Formula  Symmetry  Case  Theory  Result
LuNiSiN  P4/nmm  -  rSCAN  density of states within about 0.2 eV of the Fermi level 0.328 states/eV per atom
ordered Hg0.75Zn0.25Te  Amm2  P = 2 GPa  Stillinger-Weber (force field)  lowest optical phonon at the zone centre (negative if imaginary) 38.59 cm⁻¹